ZrLaMg6 in P4/mmm was studied in TPSS, where its formation enthalpy equals 0.01 eV/atom.
Within HSE06, Ta4Sr2Pb3Ba3O18 in P-6 is found to have a formation enthalpy of -2.65 eV/atom.